Calculated properties

GGA-PBEsol run on atomic silicon adsorbed on the Si-terminated (10-10) surface of TaSi2 in the C40 structure, outermost atoms shifted to the lowest-energy configuration found without enlarging the as-cut cell (remark: the same calculation in r2SCAN missed its lab check on pure metals' adatoms; its lowest form is Si vacancy plus 2 × Si adatom; a lower path may exist; this form of the face wouldn't be stable in equilibrium) finished: migration energy E_m for motion along [010] = 1.18 eV, migration barrier along [010] relative to the lowest metastable state on the path = 0.85 eV, E_m⊥, migration barrier perpendicular to the [010] direction = 1.23 eV, ΔE_mig (⊥ [010], relative to lowest metastable state on path) = 0.90 eV